LDA on r2SCAN geometries gives the intrinsic stacking fault on (111) in GaP (space group F-43m) (with 10×10²⁰ free holes per cm³) (remark: not checked against measurements) a planar fault energy of 38.2 mJ/m².